Computed values

W3Mo5N8 (Pmm2), Pmm2 order with 31% unlike pairs by DFT (r2SCAN) -> average volume per atom 10.1 Å3/atom
PtFeNi6 (Fm-3m) by PET-OMat-S (machine-learned potential) -> bulk modulus 185 GPa
double perovskite Cs2NaInCl6, +1.6% biaxial strain in the (001) plane by optB88-vdW -> average volume per atom 30.2 Å3/atom
PdIn (P-6m2) by LAK -> average volume per atom 19.7 Å3/atom
fluorite-type CoSi2, +3% uniaxial strain along [110] by DFT (LDA) (remark: without LO-TO splitting) -> highest Γ-point phonon frequency 362 cm^-1
RuCo3NiSi10 (Cm) by DFT (r2SCAN) -> average volume per atom 13.0 Å3/atom
Pb3ZrTi2O9 (Pmm2), +1.5% uniaxial strain along [100] by HSE03 -> calculated bandgap 3.11 eV
HgZn3S2Se2 (Amm2), -1% biaxial strain in the (010) plane by WC -> average volume per atom 22.6 Å3/atom
TiV3O8 (P2/m), at 15 GPa by DFT (LDA) -> magnetic moment per atom 0.22 μ_B/atom
Ce2TeI2, 2D slab by DFT (LDA) -> magnetic moment per atom 0.39 μ_B/atom
argutite (GeO2) by GW (G0W0@PBE) -> calculated minimum direct band gap 3.502 eV; vs experiment: band gap 4.6 eV (rutile)
Cd4S3Se (P3m1) by Stillinger-Weber (force field) -> average volume per atom 25.5 Å3/atom